Simulation summary

* Mg$_{3}$NiO$_{4}$ (space group Pm$\bar{3}$m): r2SCAN+U wavenumber of the lowest optical phonon at the Γ point 226 1/cm
* N$_{2}$OZr$_{6}$(10$\bar{1}$1) surface (space group P$\bar{3}$1m): r2SCAN meta-GGA surface energy per unit area 1.96 J/m^2
* Nb4W2Mo3 (space group P-3m1), (11-21) surface: r2SCAN meta-GGA surface energy per unit area 3.17 J/m^2
* IrNiSi (space group Pnma): DFT-LDA shear modulus 81 GPa, E 221 GPa
* CsMg$_{4}$P$_{3}$ (space group P4/mmm): HSEsol cell volume per atom 24.6 Å³/atom
* Ca$_{2}$Cu$_{7}$ (space group R$\bar{3}$m): r2SCAN meta-GGA magnetization M 0.00 μB per atom
* Hf$_{2}$InNb (space group Cmcm): r2SCAN+rVV10 magnetization M 0.00 μB per atom
* CeBN (space group Cmcm): r2SCAN meta-GGA shear modulus 116 GPa, E 279 GPa
* Al$_{2}$Ge$_{3}$La$_{2}$ (space group C2/m): r2SCAN meta-GGA shear modulus 38 GPa, E 97 GPa
* AgAlGeSe4 (space group I-4): r2SCANh, of the electrons alone, at long wavelengths birefringence 0.020, index of refraction 2.540
* C14 Laves phase Li2Ca (space group P63/mmc): vdW-DF-cx magnetization M 0.00 μB per atom
* Cu$_{2}$Ge$_{2}$Tm (space group I4/mmm): r2SCAN, for the best-conducting or the mean polarisation photon energy at which the interband ε$_{2}$ reaches 1 for the best-conducting or the mean polarization 0.37 eV
* Cr$_{2}$O$_{4}$Si (space group Fddd): HSE06 hybrid DFT computed E$_{g}$ 3.94 eV
* MgN$_{4}$Ti$_{3}$ (space group Cmmm): G₀W₀@r2SCAN G0W0 quasiparticle lifetime of electrons 2 eV above the Fermi level 2.6 fs, G₀W₀ IMFP for 2 eV electrons 0.5 nm, G₀W₀ IMFP for 5 eV electrons 0.335 nm, G0W0 hole lifetime at 2 eV 9.2 fs, hot-hole inelastic mean free path λ$_{h}$ at 2 eV from one-shot GW 3.9 nm
* Al$_{2}$O$_{7}$Si$_{2}$ (space group C2/c): HSE06 hybrid DFT computed smallest direct gap 7.25 eV
* eta-OZn$_{3}$Zr$_{3}$(100) surface: r2SCAN meta-GGA surface energy per unit area 1.77 J/m^2
* Ga2GeTe (space group I-42d): Boltzmann equation in r2SCAN off-diagonal fraction κ$_{OD}$/κ$_{L}$ at room temperature (BTE, r2SCAN) 1.53 %, ratio of maximum to minimum directional lattice thermal conductivity at room temperature from the Boltzmann transport equation with the r2SCAN functional 1.10, minimum principal component of κ$_{ph}$(300 K) from the BTE at the r²SCAN level 9.20 W/(m K), mean fractional phonon linewidth at room temperature from r²SCAN Boltzmann transport calculations 0.93 %, average κ$_{L}$ at room temperature (BTE, r2SCAN) 9.81 W/(m K)
* Cd$_{2}$HgS$_{3}$ (space group Cc), temperature: 300, bands: hse06, carriers: electrons, doping: 18: AMSET without the carriers' screening of phonons (r2SCAN's bands fitted to HSE06's, without spin-orbit coupling) electron mobility at room temperature (AMSET) 231 cm²/Vs, μ$_{e}$ (AMSET, 300 K, second-best axis) 227 cm²/Vs, relative contribution of polar optical phonons to electron scattering in the pure crystal at room temperature 95 %, polar optical phonon scattering rate of electrons in the pure crystal at room temperature 49.9 per ps, electron mobility at n = 10¹⁸ cm⁻³ and 300 K (AMSET) 184 cm²/Vs, conductivity from AMSET for 10¹⁸ cm⁻³ electron doping at room temperature 29 S/cm
* SSe$_{2}$Zr (space group P2$_{1}$/m): HSE06 hybrid DFT computed E$_{g}$ 1.28 eV
* Cu$_{2}$Te$_{2}$Y$_{7}$ (space group Imm2): HSE06 hybrid DFT computed E$_{g}$ 0.00 eV
* α-quartz-type AsGaO$_{4}$: r2SCAN meta-GGA computed E$_{g}$ 4.13 eV
* Gd$_{2}$MoO$_{6}$ (space group C2/c): Boltzmann equation in r2SCAN+U (remark: without scattering by spins) κ$_{lat}$ anisotropy ratio (max/min) at room temperature from BTE calculations using r2SCAN with a Hubbard U correction 1.41, lattice thermal conductivity along the least conductive direction at room temperature (BTE, r2SCAN+U) 2.33 W/(m K), isotropically averaged lattice contribution to the thermal conductivity at room temperature (DFT+U, r2SCAN functional) 2.70 W/(m K)
* Cd$_{3}$O$_{6}$Te (space group P2$_{1}$/c): HSE06 hybrid DFT computed E$_{g}$ 2.38 eV
* ClGaGd (space group R$\bar{3}$m), temperature: 300: Boltzmann equation in r2SCAN+rVV10 mean fractional phonon linewidth at room temperature from r²SCAN Boltzmann transport calculations 1.00 %, off-diagonal fraction κ$_{OD}$/κ$_{L}$ at room temperature (BTE, r2SCAN) 1.03 %